Calculated properties

transition-state theory on r2SCAN+rVV10 (no better than guessing on published processes) gives the initial uptake of tricarbonyl(trimethylenemethane)ruthenium after the inhibitor benzotriazole (100 Pa; a layer with a one-molecule gap in each cell wherever it stays) on bare Ru(0001) versus methylated amorphous SiO2 (a model of SiOCH), with 2.8 Si-CH3 and 1.4 OH per nm² (precursor at 10 Pa) (remark: this method missed its lab check on sticking probabilities; first steps on ideal surfaces, not a film's selectivity; one patch of a glass that a learned potential made; the limits are for a further step that takes 1 s or no time; the slab may have a lower form; this approach missed its lab check on selectivity; uptake on Ru(0001) may be too high; uptake on SiOCH may be too low) a lower limit of log_10[R_uptake(Ru(0001))/R_uptake(SiOCH)] at 250 °C of 9.7, a lower limit of log_10[R_uptake(Ru(0001))/R_uptake(SiOCH)] at 350 °C of 8.9, an upper estimate of log10 of the uptake rate on Ru(0001) relative to SiOCH at 250 °C of 11.1 and an upper estimate of log10 of the uptake rate on Ru(0001) relative to SiOCH at 350 °C of 12.2.